DFT results

Within r2SCAN+rVV10, VTcBr2Cl4 [C2] is found to have an atomic volume of 23.8 Å³ per atom.
Within r2SCAN+rVV10, LiH5TeO6 [P1] is found to have a mass per unit volume of 3.46 g/cm³, a formation energy ΔE_cp relative to the most competing phases of 32 meV atom⁻¹ and a cohesive energy E_c of 3.75 eV/atom.